Simulation summary

Calculations on the point defect Zr$_\text{La}$ in La$_2$Cu$_2$O$_5$ (P4$_2$/m, tetragonal) (1 of 8 replaced) with PBEsol yield an energy of substitution of 0.01 eV.

With SG4, we obtain for the point defect Si$_\text{As}$ (site 2 of 2) in In$_4$P$_2$AsSb (Cm, monoclinic) (1 of 4 replaced) (remark: doubtful) an energy of substitution of 1.27 eV.

With r²SCAN+rVV10, we obtain for Te substituting for Bi in MgBi2O6 (P42/mnm) (1 in 8) an energy of substitution of -1.14 eV.

With PBEsol, we obtain for Mg substituting for Ag in PtAgCu5Al (R3m) (1 in 4) an energy of substitution of -1.06 eV.

With SevenNet-l3i5 (machine-learned potential), we obtain for the point defect P$_\text{Se}$ (site 1 of 2) in Mo$_2$S$_3$Se (R3m, rhombohedral) (1 of 6 replaced) (remark: doubtful: it includes the strain energy of another functional's geometry) an energy of substitution of 0.64 eV.

Calculations on the point defect Se$_\text{P}$ (site 2 of 2) in Ga$_4$NP$_2$As (Cm, monoclinic) (1 of 8 replaced) with rev-vdW-DF2 (remark: doubtful: it includes the strain energy of another functional's geometry) yield an energy of substitution of 0.10 eV.

With HSE06, we obtain for S substituting for Br (site 2 of 3) in CuFeBr3I (P1) (1 in 12) an energy of substitution of 1.62 eV.

With HSE06, we obtain for the point defect Sr$_\text{Y}$ in fergusonite yttrium orthoniobate (C2/c, monoclinic) (1 of 8 replaced) (remark: doubtful: it includes the strain energy of another functional's geometry) an energy of substitution of 5.71 eV.

With MS-PBEl, we obtain for Sb substituting for As in GaAlNAs (P2221) (1 in 8) (remark: doubtful: it includes the strain energy of another functional's geometry) an energy of substitution of 1.59 eV.

Calculations on the point defect Ta$_\text{V}$ in Hf$_2$VN$_3$ (P-3m1, trigonal) (1 of 4 replaced) with PBEsol (remark: doubtful) yield an energy of substitution of -0.17 eV.

Calculations on Se substituting for O in delafossite CuInO2 (R-3m) (1 in 14) with HSE06 yield an energy of substitution of 3.08 eV.

Calculations on Mg substituting for Mn in Mn2Al (I4/mmm) (1 in 18) with MACE-MPA-0 (machine-learned potential) yield an energy of substitution of 1.65 eV.